First-principles data

## gaseous Si(NMe2), name: (dimethylamido)silicon
binary-encounter-Bethe (BEB) theory on G0W0 levels//ωB97X-D3(BJ) results
remark: not checked against measurements
total electron-impact ionization cross section at 8 eV: 0.371 Å²
total electron-impact ionization cross section at 10 eV: 0.937 Å²
total electron-impact ionization cross section at 12 eV: 1.85 Å²
total electron-impact ionization cross section at 15 eV: 3.25 Å²
total electron-impact ionization cross section at 20 eV: 5.96 Å²
total electron-impact ionization cross section at 30 eV: 9.60 Å²

## alpha-aluminum(III) oxide, complex formed by a Ca dopant on an Al site and a Ca dopant on an Al site, in its lowest form at each charge
HSE results
remark: not checked against measurements
relaxation volume (charge -1, Fermi level at the valence band top): 24.0 Å³
relaxation volume (charge -1, Fermi level at the conduction band bottom): 15.8 Å³

## otherwise H-covered Si(110), band of the symmetric Ge-Cl stretch of Cl bonded to Ge (mixed with the Ge-Si stretch of Si bonded to Ge and three Si; motion of the slab's own bonds; one mode per cell) at the reacting site after the step GeCl4(g) → GeCl3* + Cl* (at two bonded surface atoms (bare Si and bare Si)), 1.3 nm² cell
GGA-PBEsol results
remark: not checked against measurements; the product may have lower forms; less sure, as it couples to atoms that were held
infrared intensity (per cell, field normal to the surface): 7.3 km/mol

## elementary step *O2 → 2 *O on Rh(211) in the presence of 1.7 adsorbed EtCp per nm², 1.78 nm² cell
rev-vdW-DF2 results
remark: this method missed its lab check on clean surfaces' barriers
reverse activation barrier from the separately adsorbed products: 2.80 eV

## pristine (0001) facet of Ti, ordered monolayer of the thiol C10H5F17S (R-SH → RS* + ½ H2, R = 1H,1H,2H,2H-perfluorodecyl), 2.25 molecules per nm², 1 per cell
rev-vdW-DF2 results
remark: this kind of calculation missed its lab check; r2SCAN+rVV10's magnetism here may be an artefact; such changes were mostly too negative; without spin, though the layer may be magnetic
change in work function on coating: -0.78 eV

## (0001)-oriented wurtzite Al0.67Sc0.33N between short-circuited titanium-terminated TiN(111) electrodes, 8 cation planes thick, ordered alloy with zigzag chains of the rarer cation, rock-salt TiN strained to fit the film, abrupt single-domain model, polarized from bottom to top, with one N vacancy in the layer of cation plane 6 from the bottom, one per 55 Å², neutral cell, planes counted from the interface that the polarization points away from
r2SCAN+rVV10 results
remark: not checked against measurements; the electrode is strained by up to 5.6%
out-of-plane polar cation-anion offset in cation plane 7: 0.59 Å
out-of-plane polar cation-anion offset in cation plane 8: 0.63 Å

## 2H-WS2 (P63/mmc) with N on 1% of the S sites (3.7×10²⁰ cm⁻³), bulk layered crystal, periodic array of neutral dopants, at the undoped r2SCAN+rVV10 lattice, no spin-orbit coupling
TASK on r2SCAN+rVV10 geometries results
remark: not checked against measurements
shift on doping of the lowest level into which the valence band edge splits: -0.553 eV
spectral weight of the lowest level into which the valence band edge splits: 12 %
shift on doping of the second-lowest level into which the valence band edge splits: 0.111 eV
spectral weight of the second-lowest level into which the valence band edge splits: 86 %

## perovskite SrTiO3 with 2 Na for Sr and 2 Nb for Ti in 8 formula units, one quasi-random cell, stress-free, space group Cm, pseudocubic axes a ≤ b ≤ c, single domain at 0 K and fixed strain
LDA results
remark: the same calculation in r2SCAN+rVV10 missed its lab check; a very soft mode makes the permittivity uncertain along one axis; functionals give different space groups; the cell is polar, so this may be a frozen ferroelectric's response; omits the quantum motion that keeps real SrTiO3 non-polar
mean static permittivity: 166
static permittivity along a: 112
static permittivity along b: 192
static permittivity along c: 192

## 4H-carborundum, complex formed by an O interstitial defect and the C self-interstitial, 4H polytype, charge -1, Cs symmetry, local vibrational mode: the 4th highest of 5 found about its light atoms, mostly of atoms other than the defect's C and O, in a phonon gap
r²SCAN results
remark: its lab check passed, but had no case like this
harmonic wavenumber: 699 cm-1
harmonic wavenumber (¹³C in place of ¹²C at the defect's C): 697 cm-1
harmonic wavenumber (¹⁸O in place of ¹⁶O at the defect's O): 697 cm-1

## uncoated GaN(10-10) substrate, ordered monolayer of the amine C18H39N (R-NH2 → RNH2*, R = octadecyl), 4.06 molecules per nm², 2 per cell
BEEF-vdW on rev-vdW-DF2 geometries results
remark: not checked against measurements; protons moved, so the layer isn't quite the equation's product
reaction energy per molecule (from the uncoated surface and the gas, negative if favourable): -2.69 eV

## oxygen interstitial near the heterointerface of an amorphous Al2O3 film on amorphous InGaZn4O7, 4.3 Å into the amorphous InGaZn4O7 from interface 1, bonded to 1 Ga + 1 In + 2 Zn at charge 0, bonded to 2 Al + 1 In + 1 Zn at charge -2, Fermi level at the VBM of amorphous InGaZn4O7, against O2 molecules
HSE results
remark: one site in one model; includes a wider rearrangement of the stack; not converged with the cell's size; its depth differs with its charge; not checked against measurements
formation energy (charge -2): 4.19 eV

## the aqueous cleavage of the Si-Cl bond of Si(SiH3)3-Cl (a cluster model of silicon after a halogen's etch) by water (helped by F⁻), 3 further explicit waters, etchant at 1 mol/L, direct path with no adduct
ωB97M-V/SMD//B3LYP-D4 results
remark: this method missed its lab check; another of the molecules may react from a side branch more easily; rough, as its top isn't a saddle
gas-phase electronic part of the Gibbs energy barrier at 25 °C: -68.1 kJ/mol
continuum solvation part of the Gibbs energy barrier at 25 °C: 41.6 kJ/mol
zero-point part of the Gibbs energy barrier at 25 °C: 7.0 kJ/mol
thermal enthalpy part of the Gibbs energy barrier at 25 °C: 0.0 kJ/mol
entropic (-TΔS) part of the Gibbs energy barrier at 25 °C: 55.6 kJ/mol

## surface reaction Ir(CH2CHCH2)(CO)3_ads → Ir(CH2CHCH)(CO)3_ads + H_ads on Ir(111) with 3.1 × 10¹⁴ cm⁻² of preadsorbed CH2CHCH2, 1.61 nm² cell
harmonic transition-state theory on optB88-vdW//rev-vdW-DF2 results
remark: the same calculation in rev-vdW-DF2 missed its lab check on clean surfaces' barriers; a bond is so stretched that an adsorbate may be little more than its pieces; a ligand is bound by another atom than usual; the barrier may be far too high, as the path may not begin at the reactant's lowest pose; may be too fast, as any rise to the separated fragments isn't counted
log10 of the forward rate constant in s⁻¹ (200 °C): 5.5
log10 of the forward rate constant in s⁻¹ (300 °C): 6.9
log10 of the forward rate constant in s⁻¹ (400 °C): 7.9

## ZB ZnO containing 16.7% lithium and 16.7% yttrium (cation basis), stress-free, one quasi-random Zn32Li8Y8O48 cell
r2SCAN+rVV10 results
mean Bader charge of Zn: 1.26 e
mean Bader charge of Y: 2.14 e
mean Bader charge of Li: 0.89 e
mean Bader charge of O: -1.34 e

## interstitial H near the interface of amorphous HfO2 on amorphous SiO2, 1.8 Å into the amorphous HfO2 from interface 1, bonded to 1 O at charge +1, bonded to 2 Hf at charge -1
TASK results
remark: one site in one model; its depth differs with its charge; the same calculation in HSE06 missed its lab check
transition level above valence band of amorphous HfO2 (+1/-1): 3.41 eV

## HfF4(-111) surface, ligand transfer F* + SiCl2(CH3)2 → Cl* + SiFCl(CH3)2, which hands Cl to a top Hf atom (originally bonded to 6 F), 1.78 nm² cell
ωB97M-V//r2SCAN+rVV10 results
remark: not checked against measurements
adsorption energy before reaction (negative if bound): -0.64 eV
reaction energy (from the separated reactants to the separated products): -0.26 eV
reaction energy (from the separated reactants to the adsorbed products, before desorption): -0.61 eV
desorption energy of the gaseous product: 0.35 eV

## *BHF2 → *BHF + *F over Pt(111)
r2SCAN+rVV10//rev-vdW-DF2 results
remark: not checked against measurements
reaction energy (each species adsorbed separately): 1.08 eV

## the reaction HCl* → Cl* + H* on Al/Cu-terminated θ-CuAl2(101)
harmonic transition-state theory on rev-vdW-DF2 results
remark: this method missed its lab check on barriers
log10 of the forward rate constant in s⁻¹ (200 °C): 11.9
log10 of the forward rate constant in s⁻¹ (300 °C): 11.9
log10 of the forward rate constant in s⁻¹ (400 °C): 11.8
log10 of the backward rate constant in s⁻¹ (300 °C, per site at unit coverages): -0.4
log10 of the reaction probability per collision from the gas (300 °C): -0.3

## ferroelectric orthorhombic hafnium(IV) oxide, Ti dopant on a Hf site, charge -2, spin 1, about C1 symmetry, nucleus: O with 2 Hf at 2.03 to 2.04 Å and 1 Ti at 2.15 Å, 2.15 Å from the atom with the most spin
r2SCAN on HSE06 geometries results
remark: the electron may be partly the host's own
net spin on the atom (in its Voronoi cell): 0.031 electrons

## α-cristobalite SiO2(101) surface with 4.9 single silanol groups per nm², band of the symmetric C-H stretch of CH3 bonded to N (6 modes per cell) at the reacting site after the step O-H* + Mo(NMe2)4 → O-Mo(NMe2)3* + HNMe2, 1.6 nm² cell
r2SCAN+rVV10 results
remark: such values missed their lab check in r2SCAN+rVV10; the product may have lower forms
harmonic wavenumber of the band's lowest mode: 2950 cm-1
harmonic wavenumber of the band's highest mode: 2968 cm-1

## amorphous In-Ga oxide (In:Ga = 1:1), O atom (bonded to 2 In and 2 Ga; 3.74 Å from the defect) at an O vacancy (charge 0; the missing O was bonded to 3 In and 1 Ga; nearest metals Ga at 1.6 Å, In at 2.1 Å, In at 2.6 Å, In at 2.6 Å and Ga at 3.6 Å)
r²SCAN results
remark: not checked against measurements; a learned potential made the glass; with the core hole its sign may differ
initial-state O 1s binding-energy shift (relative to its element's mean in the defect-free film): 0.64 eV
initial-state O 1s binding-energy shift (relative to the same atom without the defect): 0.07 eV

## atomic O adsorbed on Ni-terminated δ-Ni2Si(100) (axes b < a < c) precovered with 13.4 Si per nm², 1.05 nm² cell
rev-vdW-DF2 results
net Bader charge on the adsorbate: -1.64 e
work function change on adsorption: 0.01 eV
highest harmonic wavenumber of the adsorbate: 774 cm-1

## hydroxylated (0001) surface of wurtzite ZnO with 5.6 bridging OH groups per nm², C atom (in C2H5; bonded to 2 H and C, and to Zn of the surface) of reacted ZnEt2 (split into C2H5Zn (on O) and C2H5 (on Zn)), coverage 0.92 per nm²
r2SCAN ΔSCF on r2SCAN+rVV10 geometries results
remark: its lab check passed, but had no case like this; the slab has an unscreened polarization field; the slab's own field lowers the top's lines by roughly 0.2 eV against the substrate's; other products may be lower
core-level C 1s binding energy (from the vacuum level of the adsorbate-free surface, calibrated to one measured line): 286.43 eV

## the gas-phase protolysis PtF6 + N2H4 → Pt(NH2NH)F5 + HF
CCSD(T)//ωB97X-D3(BJ) results
remark: the same calculation in ωB97M-V missed its lab check on transition metals' reaction enthalpies; a species has a lower, rearranged form; strong spin-orbit coupling is left out
reaction enthalpy at 298 K: -345.3 kJ/mol